Simulation summary

PBE+D3(BJ) gives a two-dimensional crystal of MoSnS<sub>2</sub>Se<sub>2</sub> (space group Pm) (thickness of 2 layers) an energy of cleavage of 0.50 J/m².

PET-OMAD-S+D3(BJ) (machine-learned potential) predicts that a two-dimensional crystal of Sn<sub>3</sub>SSe<sub>5</sub> (space group Cm) (thickness of 2 layers) has an energy of cleavage of 0.62 J/m².

LDA gives a sheet of SnO2 (space group P63mc) (5 layers) an energy of cleavage of 0.32 J/m².

revPBE+D3(BJ) predicts that a sheet of CuSnO2 (space group P4mm) (1 layer) has an energy of cleavage of 0.61 J/m².